Simulation summary

| Crystal | Space group | Functional | Remark | Electron effective mass [electron masses] |
|---|---|---|---|---|
| cubic AlLiCs2Cl6 | Fm-3m, #225 | TASK | - | 0.62 |
| HgN2 | C2/m | LDA | - | 0.14 |
| triclinic In2AlYF8 | P-1, #2 | PBEsol | doubtful | 1.01 |
| In2Ga2AlAs5 | I-4m2 | HLE17 | - | 0.03 |
| trigonal GaB3As3Bi | P3m1, #156 | MS1 | doubtful: the gap is so narrow that the bands may be inverted | 0.30 |
| monoclinic CdZn2MgSTe3 | Pm, #6 | PBEsol | - | 0.11 |
| tetragonal SnMg2SiAs4 | I-4, #82 | LDA | - | 0.10 |
| monoclinic K4H4TeSSe2 | Cm, #8 | HSE06 | - | 0.37 |
| cubic NbAg3Se4 | P-43m, #215 | r²SCAN | - | 1.22 |
| rhombohedral Y2SH4 | R-3m, #166 | r²SCAN | - | 0.52 |
| Ba2HFI2 | P-4m2 | WC | - | 0.51 |
| monoclinic Hf2TeSe4S2 | C2, #5 | LDA | - | 1.03 |
| TiSiO4 | Pnc2 | r2SCAN+D3(BJ)-ATM | - | 2.40 |
| hexagonal BiNaK2 | P63/mmc, #194 | r²SCAN | - | 0.09 |
| tetragonal GaNaGeO4 | I-4, #82 | r²SCAN | - | 0.41 |
| tetragonal Cd2BeS2Se | I-4m2, #119 | PBEsol | - | 0.15 |
| GeHfO3 | R3m | TASK | - | 0.78 |
| tetragonal Mg2KRbSb2 | P4mm, #99 | vdW-DF2 | - | 0.12 |
| monoclinic PbGe3O8 | P2/m, #10 | HLE17 | - | 0.20 |
| trigonal BiHgRbCl6 | P312, #149 | r²SCAN | - | 1.12 |
| rhombohedral AuRbICl | R3m, #160 | optPBE-vdW | doubtful: it relaxed to a cell whose proportions differ from the given one's by over 8% | 0.57 |
| monoclinic Mn3MgSTe3 | C2, #5 | r²SCAN | - | 0.87 |
| RbIrS2 | P-3m1 | HSE06 | - | 0.43 |
| orthorhombic AlSc2GaN4 | Pmmm, #47 | r2SCAN+SOC | - | 0.28 |